crystal; symmetry; system; theory; ballistic conductance per unit area across the (001) plane [×10¹⁵ S/m²]; ballistic conductance per unit area across the (100) plane [×10¹⁵ S/m²]; ballistic conductance per unit area across the (110) plane [×10¹⁵ S/m²]; ballistic conductance per unit area across the (101) plane [×10¹⁵ S/m²]; ballistic conductance per unit area across the (111) plane [×10¹⁵ S/m²]
Li2AuSn2; I4_1/amd; at the r2SCAN equilibrium geometry; DFT (r2SCAN); 0.322; 0.421; 0.424; 0.419; 0.422